Formula & Space group & Theory & Total magnetic moment per atom [Bohr magnetons per atom] \\
\hline
Fe7Si3 & R-3m & r2SCAN & 0.00 \\